First-principles data

| Compound | Space group | Theory | Magnetocrystalline anisotropy coefficient [MJ/m³] | Magnetic anisotropy energy (MAE) [meV per magnetic atom] | Total spin magnetisation (μ₀M_spin) [T] |
|---|---|---|---|---|---|
| Fe4YP2 | P42/mnm | r²SCAN+SOC | -0.090 | -0.014 | 1.24 |